r2SCAN meta-GGA gives SiC (space group F-43m) (in compression along [111], other stresses relaxed) (remark: not checked against measurements) an ideal strength in compression (first peak of true stress vs. strain) of 136.7 GPa, a nominal compressive strain at the stress maximum of 24 % and a normalised ideal strength σ<sub>id</sub>/E of 0.240.